triclinic lithium perrhenate [P-1] by r²SCAN → G 17 GPa, E-modulus 42 GPa
orthorhombic Y2CuO4 [Cmce] by r2SCAN+U+rVV10 → formation energy -3.05 eV/atom
LiAgBeGeS4 [I-4] by HSE → mean atomic volume 19.1 Å³ per atom
cubic BaTaO3 [Pm-3m], neutral O vacancy defect by r²SCAN → M_tot(with vacancy) − M_tot(pristine) 0.00 μ_B
orthorhombic YCo2Al [Pmma] by r²SCAN (remark: the magnetic order is undecided) → maximum magnetic moment on an individual atom 1.89 μ_B, saturation magnetization 0.56 T, spin polarization ratio at the Fermi energy (absolute value) 30 %, energy of the lowest non-ferromagnetic order relative to the ferromagnetic state 1 meV per magnetic atom
monoclinic Na2Pb5Cl12 [C2/m] by r2SCAN+rVV10 → G 10 GPa, E-modulus 27 GPa
rhombohedral Ag3NSeO3 [R3c] by HSE → calculated min. direct gap 2.23 eV, calculated E_gap with SO coupling 2.03 eV, density 6.14 g/cm³, formation energy ΔEcp relative to the most competing phases 334 meV per atom
cubic Ni3ZnN [Pm-3m], (100) surface by RPBE → RPBE ΔE_ads(*H) -0.27 eV, adsorption energy of OH calculated with the RPBE functional -0.14 eV, E_ads(H) − E_ads(OH) (RPBE) -0.13 eV